Simulation summary

tetragonal AuAlSe$_{2}$ (I$\bar{4}$2m, tetragonal), 197Au Mössbauer spectroscopy | r2SCAN+rVV10 | quadrupole splitting (QS) at the Au site -5.65 mm/s | principal component of the electric field gradient at the gold site -50.2 ×10²¹ V/m² | quadrupole asymmetry parameter for gold 0.61